DFT results

crystal  space group  method  mixing energy relative to Hf and Ti in the P63/mmc structure [meV atom⁻¹]
Ti3Hf  Imm2, #44  PET-OMat-S (machine-learned potential)  36.12